formula	symmetry	functional	result
tetragonal YSc₂Au₃	P4/mmm	DFT (LDA)	density of states within about 0.2 eV of the Fermi energy 0.721 states/eV per atom
RhPt2	Immm	PET-OMat-S (machine-learned potential)	volume per atom 15.1 Å³ per atom